Simulation summary

When W(N(CH3)2)2 adsorbed on Si-terminated tetragonal WSi2(112) is calculated with rev-vdW-DF2, the shortest bond from adsorbate W to surface Si is 2.47 Å, the shortest bond from adsorbate W to surface W is 3.20 Å, the shortest bond from adsorbate N to surface Si is 1.86 Å, the W-N bond length within the adsorbate is 2.32 Å and the longest C-N bond length within the adsorbate is 1.48 Å.